DFT results

We ran hybrid DFT (HSE06) on NaTiO(AsO4) in No. 14 and found that its theoretical Eg^dir is 4.79 eV.
When BiMoO4 in No. 2 is calculated with G0W0 with spin-orbit coupling, the theoretical Eg is 2.3 eV.